Formula, Space group, Method, K_0 [GPa]
Sc2O2Se, P-3m1, SevenNet-l3i5 (machine-learned potential), 106
Ba2Zn2SiPb, P-6m2, vdW-DF, 32
Ta3Pd, Cmmm, HSE06, 209
ZrTaSi, I4/mmm, SG4, 166
Ta2ZrGe6, C222, PBEsol, 152
InGa3BSb5, R3m, MACE-MPA-0 (machine-learned potential), 49
PtGaSi, F-43m, PBEsol, 148
RbCdSbCl6, P312, PBEsol, 14
Pt2B, Pnnm, PBEsol, 254
Rb2KAt3, P-3m1, LDA, 14
Ni2CuIn, I4/mmm, SevenNet-0 (machine-learned potential), 155
BaRu2BGe2, P4/mmm, PET-OMAD-S (machine-learned potential), 80
Ca2HgNP, P4/mmm, PET-OMAD-S (machine-learned potential), 73
FrK3Cl4, Cmmm, HISS+SOC, 16
KAgF6, R-3m, PET-MAD-S 1.6+D3(BJ) (machine-learned potential), 26
HgSbAs, P3m1, HSE06, 13
Sr2Zn4AlInSi2, C2, MACE-MPA-0 (machine-learned potential), 55
TiRuIrGa, F-43m, PBEsol, 251
LaInF6, Fm-3m, PBEsol, 76
bismuth niobate, C2/c, PBEsol, 145
Sc4TiNbIn6, I4/mmm, PET-OMat-S (machine-learned potential), 80
Li4CdN2, R-3m, SevenNet-0 (machine-learned potential), 62
LuGeS, P4/nmm, PBEsol, 92
W5Pt, Cmmm, PET-OMat-S (machine-learned potential), 284
Mg2CdZn2Se5, I-4m2, PET-OMAD-S (machine-learned potential), 53
ScCu2AlO4, P-3m1, PET-OMat-S (machine-learned potential), 145
Zr3InC, Pm-3m, HSE03, 143
Rb3LuCl6, R-3, PBEsol, 15
ScPd2AgGa2, P-3m1, PBEsol, 127
Cd2Hg4Se5S, Cm, MACE-MPA-0+D3(BJ) (machine-learned potential), 46
CoPt3Si8, Pm-3m, PBEsol, 175
W3Cu2Al3, P3m1, PET-OMat-S (machine-learned potential), 146